{"compound": "Cu1 Ga1 Ni1 Rh1", "system": "(110) slab, thickness ≈ 8 Å, Mn substituted for the outermost Cu", "method": "PBEsol", "net moment [μB/atom]": 0.54}
{"compound": "PtCu8", "space_group": "I4/mmm", "system": "(001) surface, 7.3 Å film", "method": "mBEEF", "work function [eV]": 4.65}
{"compound": "L12 Pt₃Sn", "space_group": "Pm3̄m", "system": "Sc_Sn defect, site fraction 1/8", "method": "r2SCAN", "density of states within about 0.4 eV of the Fermi level [states/eV per atom]": 0.359}
{"compound": "Au3 Sn1 Sr2 Zn4", "space_group": "P4̄m2", "method": "TM", "remark": "doubtful: it includes the strain energy of another functional's geometry", "energy of formation [eV/atom]": -0.39}